| compound | case | method | remark | result |
|---|---|---|---|---|
| α-cristobalite SiO<sub>2</sub>(101) at 4.9 NH<sub>2</sub>/nm² | etch step (*O)3SiF + HF(g) + H2O(g) → (*O)2SiF2 + *OH + H2O(g) (HF breaking the Si-O back bond, with H2O as the proton's relay), 1.63 nm² surface cell | transition-state theory on HSE06-D3(BJ)//r2SCAN+rVV10 with a ωB97M-V cluster correction | r2SCAN+rVV10 missed its lab check on barriers; a proton is already shared or passed in the adsorbed state; other bonds change too; the surface is metastable, as it has a lower form | common logarithm of the rate coefficient in s⁻¹ for crossing the barrier from the adsorbed state at 25 °C -9.4; common logarithm of the rate coefficient in s⁻¹ for crossing the barrier from the adsorbed state at 250 °C -0.1; common logarithm of the rate coefficient in s⁻¹ for crossing the barrier from the adsorbed state at 600 °C 4.9 |
| β-Si3N4(0001) with 6.0 NH2 and 6.0 NH per nm² | reaction N-Si(SiCl3)(NH2)2* + NH3 → N-Si(NH2)3* + SiHCl3 (co-reactant's ligand exchange; following N-H* + Si2Cl6 → N-Si(SiCl3)Cl2* + HCl and then N-Si(SiCl3)Cl2* + NH3 → N-Si(SiCl3)Cl(NH2)* + HCl and then N-Si(SiCl3)Cl(NH2)* + NH3 → N-Si(SiCl3)(NH2)2* + HCl; the grafted Si is bonded to one NH of the surface; SiCl3 = trichlorosilyl), 1.50 nm² cell | transition-state theory on HSE06-D3(BJ)//r2SCAN+rVV10 with a CCSD(T) cluster correction | r2SCAN+rVV10 missed its lab check on barriers | common logarithm of the rate coefficient in s⁻¹ for reaction from the adsorbed state at T = 300 °C 3.7; common logarithm of the rate coefficient in s⁻¹ for reaction from the adsorbed state at T = 400 °C 4.7 |